O6 Rh1 Ru1 Sr2 (R-3) by mBEEF => largest atomic spin magnetic moment 1.841 μ_B
La4 Mn1 N4 Pd1 (Cmmm) by HSE03 => largest atomic spin magnetic moment 3.857 μ_B
infinite-layer nickelate GdNiO2, at 4 gigapascals by HSEsol => largest atomic spin magnetic moment 6.974 μ_B
Mg1 Ni2 O5 (Cmcm), magnetic moments reversed on every other (110) plane by HSE06 => largest atomic spin magnetic moment 1.475 μ_B
F1 Na2 S2 V1 (C2/m), at 8 gigapascals by HSE06 (remark: doubtful: it relaxed to a cell whose proportions differ from the given one's by over 8%) => largest atomic spin magnetic moment 1.755 μ_B
Cd4 Mn1 Se4 Te1 (I-4) by PBEsol+U => largest atomic spin magnetic moment 4.543 μ_B
high-temperature tetragonal La2NiO4 by r2SCAN0 => largest atomic spin magnetic moment 1.704 μ_B [experiment: La2NiO4 (phase not stated): ordered moment 1.68 μB (for Ni, neutron diffraction)]
Br6 Hg1 Mn1 (C2/m) by rev-vdW-DF2 => largest atomic spin magnetic moment 2.929 μ_B